DFT results

According to optB88-vdW//rev-vdW-DF2, the surface reaction AlH3Br* + ZrBr3* → ZrHBr3* + AlH2Br* on Al-terminated D0_23-ZrAl3(110) (remark: the same calculation in rev-vdW-DF2 missed its lab check) has an activation energy relative to the separately adsorbed reactants of 0.14 eV.
At the r²SCAN+rVV10//rev-vdW-DF2 level, *CHCHCCHO + *O → *CHCHCCO + *OH on Rh(100) (remark: the same calculation in rev-vdW-DF2 missed its lab check) shows an activation energy relative to the separately adsorbed reactants of 1.73 eV.